Computed values

MnMg6LiO8 (P4/mmm), +1% (100) biaxial strain
functional: PET-OMat-S (machine-learned potential)
energy relative to the unstrained cell: 1.632 meV/atom
mean in-plane stress, positive in tension: 2.601 GPa

BiCuO2 (P4mm)
functional: DFT (PBEsol)
volume: 14.0 Å³/atom

Cr19Lu5C6 (Cmmm)
functional: DFT (PBE)
largest spin moment on one atom: 1.340 μB

alpha-titanium
functional: DFT (PBE)
bulk modulus: 114 GPa
observed: bulk modulus 108 GPa (polycrystal, 293 K)

In8P3As5 (Pm), biaxially strained by +2% in the (001) plane, cell otherwise fixed
functional: HSE06 hybrid DFT
calculated band gap: 0.46 eV

LuYLa2O6 (Pm)
functional: HSE03
calculated band gap: 5.21 eV

InGaSb2 (Cm), P1 order
functional: DFT (PBEsol)
bulk modulus: 47 GPa

Li2GeWO6 (R-3), +1.2% biaxial strain in the (10-10) plane
functional: PET-OMat-S (machine-learned potential)
energy relative to the unstrained cell: 3.060 meV/atom
mean in-plane stress, positive in tension: 4.079 GPa